{"formula": "CsLuOF2", "sg": "P63/mmc", "case": "no spin", "xc": "HSE06", "volume per atom [Å³ per atom]": 20.1}
{"formula": "HfPd₂Zn", "sg": "Fm3̄m", "xc": "r²SCAN", "volume per atom [Å³ per atom]": 16.0}
{"formula": "delafossite AgO₂Yb", "xc": "r²SCAN", "remark": "the magnetic order is undecided", "magnetic moment [μB/atom]": 0.00}
{"formula": "Li3Zn2Sn4", "sg": "P63/mmc", "xc": "PBE", "ρ [g/cm3]": 5.18, "decomposition energy (negative if stable) [meV/atom]": -30, "crystal binding energy relative to isolated atoms [eV per atom]": 2.45, "D(EF) [per eV per atom]": 0.22}